Simulation summary

Task: estimate the r2SCAN (VASP) result for Se substituting for Au at the (111) coherent twin boundary in gold [Fm-3m].
Answer: relaxation volume (far from the fault) 4.0 Å³

Task: estimate the DD-r2SCAN result for Ca on Al's site next to Mg on Al's site in wurtzite AlN [P63mc] (in its lowest form at each charge) (remark: the spin is unsure; not checked against measurements).
Answer: relaxation volume (charge 0) 16.8 Å³, slope of the formation energy with tensile biaxial strain in the (001) plane (charge 0) -405 meV/%, slope of the formation energy with tensile strain under uniaxial stress along [100] (charge 0, minimum over orientations) -148 meV/% and slope of the formation energy with tensile strain under uniaxial stress along [100] (charge 0, maximum over orientations) -143 meV/%